Calculated properties

r2SCAN+rVV10 gives a (010)-oriented CsCuUSe$_3$ surface (space group Cmcm) (Cs termination above 2 Se) a theoretical band gap energy at the crystal face of 0.44 eV.